DFT results

When oxygen vacancy (V_O) in amorphous InGaZnO4 quenched at 3 K/ps (168-atom sample no. 7, Fermi level at the conduction band minimum, against ½O2) is calculated with DD-PBE0 (remark: a learned potential made the glass; not checked against measurements), the sum of the lowest formation energy and the long-range migration barrier, charge +2 is 4.86 eV.